Calculations on interstitial H next to interstitial H in rhombohedral LaAlO3 (R-3c) (in its lowest form at each charge) with HSE06 (remark: rough, as the host's stress is far from linear; it may have changed its form; not checked against measurements) yield a change in defect formation energy at -1% strain under uniaxial stress along [100] for charge state +2, most favorable orientation, Fermi level at the VBM of 78 meV.

Calculations on interstitial H next to interstitial N in wurtzite GaN (P63mc) (in its lowest form at each charge) with HSE06 (remark: the pair may not be bound; a charge isn't stable at this strain; not checked against measurements) yield a change in defect formation energy at -1% strain under uniaxial stress along [100] for charge state +2, most favorable orientation, Fermi level at the VBM of 152 meV.